First-principles data

formula	symmetry	method	result
orthorhombic HfZr2IrCu2Al3	Amm2, No. 38	r²SCAN	partial DOS of Hf 5d states at EF per eV and Hf atom 1.17; partial DOS of Zr 4d states at EF per eV and Zr atom 1.17; partial DOS of Ir 5d states at EF per eV and Ir atom 0.43; partial DOS of Cu 3d states at EF per eV and Cu atom 0.20; partial DOS of Al 3p states at EF per eV and Al atom 0.45
orthorhombic LaAu3Al2	Cmcm, No. 63	r²SCAN	partial DOS of La 5d states at EF per eV and La atom 0.85; partial DOS of La 4f states at EF per eV and La atom 0.12; partial DOS of Au 5d states at EF per eV and Au atom 0.077; partial DOS of Al 3p states at EF per eV and Al atom 0.39
monoclinic Y4PTe2Se	P2/m, No. 10	r2SCAN+rVV10	partial DOS of Y 4d states at EF per eV and Y atom 0.62; partial DOS of P 3p states at EF per eV and P atom 0.048; partial DOS of Te 5s states at EF per eV and Te atom 0.004; partial DOS of Te 5p states at EF per eV and Te atom 0.081; partial DOS of Se 4p states at EF per eV and Se atom 0.047
tetragonal SrPt3P	P4mm, No. 99	r²SCAN	partial DOS of Sr 4d states at EF per eV and Sr atom 0.31; partial DOS of Pt 5d states at EF per eV and Pt atom 0.53; partial DOS of P 3p states at EF per eV and P atom 0.56
CaPtP	P-6m2	r²SCAN	partial DOS of Ca 3d states at EF per eV and Ca atom 0.20; partial DOS of Pt 5d states at EF per eV and Pt atom 0.37; partial DOS of P 3p states at EF per eV and P atom 0.50
orthorhombic LaPdAg	Pmma, No. 51	r²SCAN	partial DOS of La 5d states at EF per eV and La atom 1.00; partial DOS of La 4f states at EF per eV and La atom 0.099; partial DOS of Pd 4d states at EF per eV and Pd atom 0.13; partial DOS of Ag 4d states at EF per eV and Ag atom 0.039
cubic Mg8InSn4	Pm-3m, No. 221	r²SCAN	partial DOS of In 5s states at EF per eV and In atom 0.078; partial DOS of In 5p states at EF per eV and In atom 0.86; partial DOS of Sn 5s states at EF per eV and Sn atom 0.057; partial DOS of Sn 5p states at EF per eV and Sn atom 0.13
FeCoGaAl	I-4m2	r²SCAN	partial DOS of Fe 3d states at EF per eV and Fe atom 0.38; partial DOS of Co 3d states at EF per eV and Co atom 0.37; partial DOS of Ga 4s states at EF per eV and Ga atom 0.007; partial DOS of Ga 4p states at EF per eV and Ga atom 0.094; partial DOS of Al 3p states at EF per eV and Al atom 0.078
tetragonal NbNiRh2	P4/mmm, No. 123	r²SCAN	partial DOS of Nb 4d states at EF per eV and Nb atom 0.18; partial DOS of Ni 3d states at EF per eV and Ni atom 0.53; partial DOS of Rh 4d states at EF per eV and Rh atom 0.38
tetragonal Ca2MnPt4Ga3	P-4m2, No. 115	r²SCAN	partial DOS of Ca 3d states at EF per eV and Ca atom 0.27; partial DOS of Mn 3d states at EF per eV and Mn atom 0.30; partial DOS of Pt 5d states at EF per eV and Pt atom 0.16; partial DOS of Ga 4s states at EF per eV and Ga atom 0.070; partial DOS of Ga 4p states at EF per eV and Ga atom 0.39
Zr5Si2Bi2	Cmce	r²SCAN	partial DOS of Zr 4d states at EF per eV and Zr atom 0.96; partial DOS of Si 3p states at EF per eV and Si atom 0.13; partial DOS of Bi 6s states at EF per eV and Bi atom 0.019; partial DOS of Bi 6p states at EF per eV and Bi atom 0.17
monoclinic Mg17RhZn11	Cm, No. 8	r²SCAN	partial DOS of Rh 4d states at EF per eV and Rh atom 0.38; partial DOS of Zn 3d states at EF per eV and Zn atom 0.005